Computed values

[GGA-PBEsol] Mn2Co21B6 (Fm-3m), at 3 GPa: density of states within about 0.4 eV of the Fermi level = 1.221 states/eV per atom, spin polarisation near the Fermi level = -17.19 %, largest spin moment on one atom = 2.241 μB
[LDA] FeInZn3O6 (R3m, rhombohedral): density of states within about 0.4 eV of the Fermi level = 0.248 states/eV per atom, spin polarisation near the Fermi level = -73.52 %, largest spin moment on one atom = 2.342 μB
[PBEsol+SOC] PdUSb2 (P4/nmm, tetragonal): density of states within about 0.4 eV of the Fermi level = 1.458 states/eV per atom, largest spin moment on one atom = 1.427 μB, largest orbital moment on one atom, in size = 2.458 μB
[r²SCAN] NbW2Mo3Co7 (R3m), -3.6% biaxial strain in the (0001) plane: density of states within about 0.4 eV of the Fermi level = 1.060 states/eV per atom, spin polarisation near the Fermi level = -22.64 %, largest spin moment on one atom = 1.636 μB, energy relative to the unstrained cell = 48.50 meV/atom, mean in-plane stress, positive in tension = -13.95 GPa
[LDA (VWN)] Zr3HfSe6Te2 (P3m1, trigonal), at 4.5 GPa: density of states within about 0.4 eV of the Fermi level = 0.257 states/eV per atom
[GGA-PBEsol] Ca4PtAg (C2/c), +1.6% biaxial strain in the (001) plane: density of states within about 0.4 eV of the Fermi level = 0.650 states/eV per atom, energy relative to the unstrained cell = 2.304 meV/atom, mean in-plane stress, positive in tension = 0.921 GPa
[HSE] AgCuBa4O8 (Cmmm, orthorhombic): density of states within about 0.4 eV of the Fermi level = 0.094 states/eV per atom
[OFR2] NiCo6Ti5 (Immm, orthorhombic), +0.75% shear strain between [010] and [100]: density of states within about 0.4 eV of the Fermi level = 0.787 states/eV per atom
[r2SCAN+D3(BJ)] MoW3Se4Te4 (Pm, monoclinic), +1.5% biaxial strain in the (001) plane: density of states within about 0.4 eV of the Fermi level = 0.257 states/eV per atom, energy relative to the unstrained cell = 6.085 meV/atom, mean in-plane stress, positive in tension = 2.680 GPa
[rev-vdW-DF2] Ta2Sn2SSe7 (P3m1, trigonal), +1.6% biaxial strain in the (0001) plane, other dimensions held: density of states within about 0.4 eV of the Fermi level = 0.380 states/eV per atom, energy relative to the unstrained cell = 5.482 meV/atom, mean in-plane stress, positive in tension = 2.258 GPa
[GGA-PBEsol] Ir13Cr3 (Amm2, orthorhombic) (remark: doubtful): density of states within about 0.4 eV of the Fermi level = 0.953 states/eV per atom, spin polarisation near the Fermi level = 0.13 %
[GGA-PBEsol] Fe2Ba2CuN3 (C2/c, monoclinic): density of states within about 0.4 eV of the Fermi level = 0.484 states/eV per atom, largest spin moment on one atom = 1.748 μB
[rev-vdW-DF2] La4Zn4Al3In (Pm), -0.75% uniaxial strain along [100]: density of states within about 0.4 eV of the Fermi level = 0.613 states/eV per atom
[GGA-PBEsol] PbO2 (lead dioxide) (Pnma, orthorhombic), +1% uniaxial strain along [010] (remark: doubtful: the average over energy may be far from the value at the Fermi level itself, and can even change the other way): density of states within about 0.4 eV of the Fermi level = 0.572 states/eV per atom
[N12] La6TiNbBi10 (P-31m): density of states within about 0.4 eV of the Fermi level = 0.701 states/eV per atom
[r²SCAN] Sn3TaS2Se6 (P3m1, trigonal): density of states within about 0.4 eV of the Fermi level = 0.210 states/eV per atom
[LDA] GaAlNp (P6/mmm, hexagonal), P6/mmm order with 20% unlike pairs: density of states within about 0.4 eV of the Fermi level = 1.679 states/eV per atom, spin polarisation near the Fermi level = 20.99 %, largest spin moment on one atom = 3.397 μB
[GGA-PBEsol] In4B2P5Sb (P3m1, trigonal), on the lattice of Ga4B2P5Sb (remark: doubtful): density of states within about 0.4 eV of the Fermi level = 0.164 states/eV per atom
[r²SCAN] Fe3Pd2Ni (Imma), +1.6% biaxial strain in the (001) plane: density of states within about 0.4 eV of the Fermi level = 0.627 states/eV per atom, spin polarisation near the Fermi level = -58.06 %, largest spin moment on one atom = 3.215 μB, energy relative to the unstrained cell = 3.663 meV/atom, mean in-plane stress, positive in tension = 2.728 GPa
[HSE] Sn2Ag2SiGeSe8 (C2, monoclinic), -2% biaxial strain in the (010) plane: density of states within about 0.4 eV of the Fermi level = 0.352 states/eV per atom
[r²SCAN] NiGe2P3 (Cm, monoclinic): density of states within about 0.4 eV of the Fermi level = 0.262 states/eV per atom
[vdW-DF-C09] Ni4W3NbGe4 (Pm, monoclinic), +1.5% biaxial strain in the (001) plane: density of states within about 0.4 eV of the Fermi level = 0.479 states/eV per atom
[WC] Ga2InZn3Pt8Ti2 (I4/mmm, tetragonal): density of states within about 0.4 eV of the Fermi level = 0.416 states/eV per atom
[GGA-PBEsol] W2TiCr2N5 (P3m1, trigonal), P3m1 order with 5% unlike pairs: density of states within about 0.4 eV of the Fermi level = 0.584 states/eV per atom, spin polarisation near the Fermi level = 6.41 %, largest spin moment on one atom = 0.800 μB, energy relative to the P3m1 order with 10% unlike pairs = -18.62 meV/atom